First-principles data

## O vacancy near the Al2O3/Ga-terminated GaAs(001) interface, 4.7 Å into the amorphous Al2O3 from interface 2, the lower cation-terminated (001) face of GaAs against Al2O3, at a site bonded to 4 Al
HSE results
remark: one site in one model; one charge is only metastable; includes a wider rearrangement of the stack; not converged with the cell's size; a lower structure may be missing; this method missed its lab check
+2/+1 trap level above the GaAs valence band edge: 1.56 eV
E_CBM(GaAs) − ε(+2/+1): -0.31 eV
Fermi level above the amorphous Al2O3 VBM at which charge states +2 and +1 have equal formation energy: 4.30 eV
EC − Et (+2/+1, a-Al2O3): 1.14 eV

## oxygen vacancy near the HfO2/GaAs(110) interface, 4.2 Å into the amorphous HfO2 from interface 1, the upper (110) face of GaAs against HfO2, at a site bonded to 4 Hf
HISS results
remark: one site in one model; a metastable level in HSE06; includes a wider rearrangement of the stack; not converged with the cell's size; the same calculation in HSE06 missed its lab check
+1/0 trap level above the GaAs valence band edge: 0.25 eV